DFT results

Q: What does r²SCAN+U give for CaMn6SiO12 (space group I41/acd)?
A: The calculated density is 4.59 g/cm³ and the E<sub>compound</sub> − E<sub>competing</sub> phases is -12 meV per atom.
Experiment gives it a density of 4.65 g/cm³ (neltnerite, X-ray cell).